| Crystal | System | Method | Remark | Result |
|---|---|---|---|---|
| stepped silicon (001)-(2×1) surface, rebonded SB edge structure, all other surface sites capped by H | reaction AsH3(g) → AsH2* + H* (dissociative adsorption) at the two atoms of the upper terrace's last dimer (bare Si and bare Si), 4.73 nm² surface cell | RPBE//r2SCAN+rVV10 | not checked against measurements | E_ads of the unreacted molecule (negative = bound) -0.26 eV; reaction energy relative to the separated reactants -2.00 eV |
| α-cristobalite SiO2(101) with 4.9 single silanols per nm² | reaction W(CO)6 → W(CO)5* + CO (neutral ligand's displacement), 1.63 nm² cell | rev-vdW-DF2//r2SCAN+rVV10 | not checked against measurements | E_ads of the unreacted molecule (negative = bound) -0.43 eV; reaction energy after desorption of the gaseous product, relative to the separated reactants 0.73 eV; reaction energy ΔE, separated reactants → adsorbed products (before desorption) 0.41 eV; desorption energy of the gaseous product 0.32 eV |
| OH-covered a-HfO2 with 6.7 OH nm⁻² | reaction O-H* + Ta(NMe2)5 → O-Ta(NMe2)4* + HNMe2 (first ligand exchange), 1.19 nm² surface cell | ωB97M-V//r2SCAN+rVV10 | not checked against measurements; a more strongly bound state lies off this path; one patch of a glass that a learned potential made | E_ads of the unreacted molecule (negative = bound) -1.35 eV |
| Si0.5Ge0.5(100)-(2×1), with one H on each dimer atom | etch step (*Ge)2Si(OH)2 + H2O(g) → (*Ge)Si(OH)3 + *GeH (H2O breaking the Si-Ge back bond; once the site has reacted with 1 H2O), at the Si that starts bonded to O at 1.64, O at 1.65, Ge at 2.38 and Ge at 2.39 Å, whose 2.38 Å bond breaks, 1.22 nm² cell | HSE06-D3(BJ)//r2SCAN+rVV10 | not checked against measurements; one random arrangement of the alloy | adsorption energy ΔE_ads of the unreacted species (more negative = more strongly bound) -0.47 eV; reaction energy from separated reactants to product -0.61 eV |